First-principles data

La2Bi4O9 in C2; an optimally tuned hybrid (PBE-based); tuned share of exact exchange at short range 14.0 %; spread of the Wannier function that it's tuned on 1.94 Å²